Calculations on B on Si's site next to Mg on Si's site in alpha-quartz SiO2 [P3221] (charge -2, spin 1/2, about C1 symmetry, nucleus: O with 1 B at 1.46 Å and 1 Si at 1.59 Å, 2.31 Å from the atom with the most spin) with r²SCAN on HSE06 geometries yield a ¹⁷O quadrupolar coupling constant C_Q of -5.50 MHz and a Voronoi atomic spin population ρ of 0.065 electrons. Calculations on interstitial Ti in monoclinic HfO2 [P21/c] (charge +1, spin 1/2, about Ci symmetry, nucleus: O with 1 Ti at 2.02 Å and 3 Hf at 2.15 to 2.17 Å, 2.02 Å from the atom with the most spin, mean of 2 alike) with r²SCAN on HSE06 geometries yield a ¹⁷O quadrupolar coupling constant C_Q of 1.05 MHz and a Voronoi atomic spin population ρ of 0.037 electrons. With r²SCAN on HSE06 geometries, we obtain for a defect pair of an Al monovacancy and substitutional Cl on the O site in α-aluminium oxide [R-3c] (charge +1, spin 1/2, about C1 symmetry, nucleus: O with 3 Al at 1.78 to 1.87 Å, 4.3 Å from the atom with the most spin) (remark: the ground state is unsure) a ¹⁷O quadrupolar coupling constant C_Q of 3.14 MHz and a Voronoi atomic spin population ρ of 0.051 electrons. Calculations on substitutional N on the O site in IGZO (InGaZnO4) [P2/m] (Ga and Zn ordered in rows, charge +1, spin 1, on the O site with 2 Ga and 2 Zn at a mean 1.99 Å, about Cs symmetry, nucleus: O with 2 Ga at 1.88 to 1.94 Å and 1 Zn at 2.05 Å, 2.83 Å from the atom with the most spin, mean of 2 alike) with r²SCAN on HSE06 geometries (remark: this charge is never the stable one; the sign means little, as η is near 1) yield a ¹⁷O quadrupolar coupling constant C_Q of 3.40 MHz.